Simulation summary

Calculations on Ni-site Fe in La₅Ni₂Al (space group Fmmm) (1-in-8 replacement) with DFT-r2SCAN (remark: doubtful: a missing or small moment may come from starting with too little spin, or none) yield a substitution energy E_sub of 1.48 eV.
With N12, we obtain for Sn substituting for Sb (site 2 of 3) in Ba2YPd3Sb4 (space group C222) (1 in 12) (remark: doubtful: it includes the strain energy of another functional's geometry) a substitution energy E_sub of 0.07 eV.
With DFT-HSE06, we obtain for Co substituting for Zn in Ti2ZnN (space group P63/mmc) (1 in 8) (remark: doubtful) a substitution energy E_sub of 0.63 eV.
Calculations on Pd-site Au in CaPd₄Ge₂ (space group P4₂/mnm) (1-in-16 replacement) with DFT-HSE06 yield a substitution energy E_sub of 0.78 eV.
Calculations on C substituting for N (next to 3 Mo and 3 W) in WMo2CrN4 (space group P-6m2) (1 in 16) with r2SCAN+rVV10 yield a substitution energy E_sub of 0.55 eV.
Calculations on Al-site Mg in manganese aluminium boride MAB phase (1-in-5 replacement) with DFT-HSE06 (remark: doubtful: it relaxed to a cell whose proportions differ from the given one's by over 8%) yield a substitution energy E_sub of -5.94 eV.
With DFT-PBEsol, we obtain for C substituting for N (next to 3 In, 2 Sc and 1 Y) in Y2ScInN4 (space group Pmm2) (1 in 16) a substitution energy E_sub of 3.41 eV.
Calculations on Se-site Br (site 2 of 3) in barium triselenide (BaSe₃) (space group P2₁2₁2) (1-in-24 replacement) with DFT-PBEsol (remark: doubtful) yield a substitution energy E_sub of -0.62 eV.
Calculations on O-site S (3-fold site) in silver aluminium oxide (AgAlO₂) (space group Pna2₁) (1-in-16 replacement) with BLYP (remark: doubtful: it includes the strain energy of another functional's geometry) yield a substitution energy E_sub of 2.84 eV.
With DFT-HSE06, we obtain for Si-site Ge (next to 4 Hf, 4 Nb and 1 Zr) in HfZrNb₂Si₂ (space group I4mm) (1-in-10 replacement) a substitution energy E_sub of 0.14 eV.
With r2SCAN+D3(BJ), we obtain for S-site Sb (next to 2 In and 1 Sc) in ScInS₃ (space group Cc) (1-in-18 replacement) a substitution energy E_sub of 2.57 eV.
Calculations on Zr at a substitutional site in hcp cobalt metal (space group P6₃/mmc) (1-in-36 replacement) with DFT-r2SCAN yield a substitution energy E_sub of 0.69 eV.
With PET-OMat-S (machine-learned potential), we obtain for Ir-site Ru in Ti₂IrSi₂ (space group C2/m) (1-in-6 replacement) a substitution energy E_sub of 0.47 eV.
Calculations on Al-site Pt (6-fold site) in sillimanite (Al₂SiO₅) (1-in-8 replacement) with optB86b-vdW (remark: doubtful: it includes the strain energy of another functional's geometry) yield a substitution energy E_sub of 8.67 eV.
With OFR2, we obtain for Te-site Br in CuCo₂Te₄ (space group I4₁/amd) (1-in-16 replacement) (remark: doubtful: it includes the strain energy of another functional's geometry) a substitution energy E_sub of 0.07 eV.
With DFT-HSE06, we obtain for Mo-site Nb (site 2 of 2) in V₅Mo₃ (space group P4/mmm) (1-in-12 replacement) a substitution energy E_sub of 0.57 eV.